Simulation summary

ωB97M-V//ωB97X-D3(BJ) run on gaseous In(OH)3, name: trihydroxoindium finished: ΔE for cation relaxation from the neutral equilibrium structure = -1.08 eV, E(anion, optimized) − E(anion, neutral geometry) = -0.91 eV
ωB97M-V//ωB97X-D3(BJ) run on gaseous TiMe3, name: trimethyltitanium finished: ΔE for cation relaxation from the neutral equilibrium structure = -0.47 eV
ωB97M-V//ωB97X-D3(BJ) run on gaseous P(OEt), name: ethoxophosphorus finished: ΔE for cation relaxation from the neutral equilibrium structure = -0.40 eV, E(anion, optimized) − E(anion, neutral geometry) = -0.13 eV
ωB97M-V//ωB97X-D3(BJ) run on gaseous SbCl2(NCO), name: dichloro(isocyanato)antimony finished: ΔE for cation relaxation from the neutral equilibrium structure = -0.66 eV, E(anion, optimized) − E(anion, neutral geometry) = -1.54 eV